Computed values

formula	case	method	remark	¹⁷⁷Hf principal hyperfine coupling constant (smallest in magnitude) [MHz]	hafnium-177 hyperfine interaction tensor eigenvalue with the middle absolute value [MHz]	principal component of A(¹⁷⁷Hf) with the largest absolute value [MHz]
ferroelectric orthorhombic hafnium oxide	Sr dopant on a Hf site, charge -1, spin 1/2, about C1 symmetry, nucleus: Hf with 7 O at 2.02 to 2.27 Å, 4.0 Å from the atom with the most spin	hybrid DFT (HSE06)	this charge is never the stable one; the electron may be partly the host's own; the isotropic part lacks core polarization	12.1	12.3	26.5